A (11-20) slab of trigonal K2RbCs3Sb2 [P3m1, #156] (9.2 Å film) was studied in DFT-HSE06, where its electron affinity equals 2.21 eV.
Within SCAN, a (010) slab of orthorhombic Sn2PbTe3 [Immm, #71] (9.5 Å film) is found to have an electron affinity of 3.85 eV.
Within vdW-DF3-opt2, a (11-20) slab of rhombohedral Zn4SSe2Te [R3m, #160] (10.0 Å film) is found to have an electron affinity of 4.16 eV.
A (010) slab of orthorhombic TiBa2S3Se [Immm, #71] (9.8 Å film) was studied in DFT-PBEsol, where its electron affinity equals 3.94 eV.
A (110) slab of monoclinic SnPb5S6 [P2/m, #10] (10.8 Å film) was studied in TASK, where its electron affinity equals 3.14 eV.
Within DFT-PBEsol, the (010) surface of BaSn5Te6 [C2/m] (20.4 Å film) is found to have an electron affinity of 4.43 eV.
A (010) slab of monoclinic Cd2Mg2S3Se [Cm, #8] (4.1 Å film) was studied in PBEsol+D3(BJ), where its electron affinity equals 3.52 eV.
Within TASK, a two-dimensional crystal of monoclinic NbSe2I2 [C2/m, #12] (2 layers) is found to have an electron affinity of 3.74 eV.
A (001) slab of monoclinic ZnMgSi2O6 [C2/c, #15] (9.9 Å film) was studied in HISS, where its electron affinity equals 3.13 eV.
Within DFT-HSE06, a (001) slab of AlDyO3 perovskite (10.3 Å film) (remark: doubtful) is found to have an electron affinity of 2.19 eV.
A (11-20) slab of trigonal ScY2N3 [P-3m1, #164] (10.0 Å film) was studied in SOGGA, where its electron affinity equals 2.43 eV.
A (010) slab of monoclinic ordered ZnSe0.2Te0.8 [Cm, #8] (8.5 Å film) was studied in DFT-PBEsol, where its electron affinity equals 3.43 eV.
Within DFT-r2SCAN, a (11-20) slab of hexagonal Al2AuAgO4 [P-6m2, #187] (4.3 Å film) is found to have an electron affinity of 3.64 eV.
A (010) slab of orthorhombic Al2InN3 [Imm2, #44] (14.6 Å film) was studied in optB86b-vdW, where its electron affinity equals 4.41 eV.
A (010) slab of orthorhombic HgBeS2 [Pmn21, #31] (22.9 Å film) was studied in TM, where its electron affinity equals 4.17 eV.
A slab cut parallel to the (010) plane of Ga3PAs2 (about 10 Å thick ({10-10} on the underlying hexagonal axes)) was studied in PBEsol+D3(BJ), where its electron affinity equals 3.85 eV.
A (11-20) slab of wurtzite CdO (9.1 Å film) was studied in DFT-PBEsol, where its electron affinity equals 5.35 eV.
Within WC, a (010) slab of monoclinic ordered Cd0.4Zn0.6S [Cm, #8] (5.8 Å film) is found to have an electron affinity of 3.90 eV.
A (11-20) slab of rhombohedral ordered PbSe0.5Te0.5 [R3m, #160] (4.3 Å film) was studied in DFT-r2SCAN, where its electron affinity equals 3.58 eV.
Within DFT-HSE06, a (001) slab of monoclinic AgRbS3 [C2/c, #15] (10.5 Å film) is found to have an electron affinity of 2.50 eV.
A (11-20) slab of hexagonal TlBa2PCl2 [P-6m2, #187] (4.4 Å film) was studied in PBE0@PBE, where its electron affinity equals 1.89 eV.
The (11-20) surface of In3Ga2PSb4 [R3m] (4.4 Å film) was studied in DFT-HSE06, where its electron affinity equals 3.59 eV.
A (100) slab of tetragonal AuCsBr3 perovskite [I4/mmm, #139] (3.8 Å film) was studied in WC, where its electron affinity equals 5.20 eV.
A (001) slab of monoclinic TlCsF2 [C2/m, #12] (5.4 Å film) was studied in DFT-r2SCAN, where its electron affinity equals 1.42 eV.